{"compound": "Ca3Cu2Si4", "space_group": "C2/m", "method": "DFT-r2SCAN", "Cu 3d electron count per atom (filled states)": 9.7, "occupied Cu 3d band center relative to the Fermi level [eV]": -3.46, "Si 3p electron count per atom (filled states)": 3.6, "occupied Si 3p band center relative to the Fermi level [eV]": -2.70}
{"compound": "La2O2S (lanthanum oxysulfide)", "space_group": "P63/mmc", "method": "DFT-r2SCAN", "S 3p electron count per atom (filled states)": 4.7, "S 3p-band center vs. VBM (occupied states) [eV]": -0.93}
{"compound": "CdHg2K2Te4", "space_group": "C2/m", "method": "r²SCAN+rVV10", "Te 5s electron count per atom (filled states)": 1.9, "Te 5s-band center vs. VBM (occupied states) [eV]": -10.98, "Te 5p electron count per atom (filled states)": 5.0, "Te 5p-band center vs. VBM (occupied states) [eV]": -2.15}
{"compound": "Ag3KCl4", "space_group": "I-42m", "method": "r²SCAN+rVV10", "K 3p electron count per atom (filled states)": 6.0, "K 3p-band center vs. VBM (occupied states) [eV]": -12.92, "Ag 4d electron count per atom (filled states)": 9.9, "Ag 4d-band center vs. VBM (occupied states) [eV]": -2.60, "Cl 3p electron count per atom (filled states)": 5.6, "Cl 3p-band center vs. VBM (occupied states) [eV]": -3.32}
{"compound": "AlPd12Hf3", "space_group": "P4/mmm", "method": "DFT-r2SCAN", "Hf 5d electron count per atom (filled states)": 2.7, "occupied Hf 5d band center relative to the Fermi level [eV]": -3.37, "Pd 4d electron count per atom (filled states)": 9.3, "occupied Pd 4d band center relative to the Fermi level [eV]": -3.25, "Al 3p electron count per atom (filled states)": 1.9, "occupied Al 3p band center relative to the Fermi level [eV]": -4.00}
{"compound": "Ag2Sc2GeO6", "space_group": "C2/m", "method": "DFT-r2SCAN", "Ag 4d electron count per atom (filled states)": 9.7, "Ag 4d-band center vs. VBM (occupied states) [eV]": -2.73, "Sc 3d electron count per atom (filled states)": 1.2, "Sc 3d-band center vs. VBM (occupied states) [eV]": -3.63, "Ge 4s electron count per atom (filled states)": 0.6, "Ge 4s-band center vs. VBM (occupied states) [eV]": -8.17}
{"compound": "ScO", "space_group": "P63/m", "method": "DFT-r2SCAN", "Sc 3d electron count per atom (filled states)": 1.5, "occupied Sc 3d band center relative to the Fermi level [eV]": -4.13, "O 2p electron count per atom (filled states)": 5.0, "occupied O 2p band center relative to the Fermi level [eV]": -6.60}
{"compound": "Ca2PtSn3", "space_group": "Cm", "method": "DFT-r2SCAN", "Pt 5d electron count per atom (filled states)": 9.2, "occupied Pt 5d band center relative to the Fermi level [eV]": -3.49, "Sn 5s electron count per atom (filled states)": 1.6, "occupied Sn 5s band center relative to the Fermi level [eV]": -7.70, "Sn 5p electron count per atom (filled states)": 3.1, "occupied Sn 5p band center relative to the Fermi level [eV]": -3.10}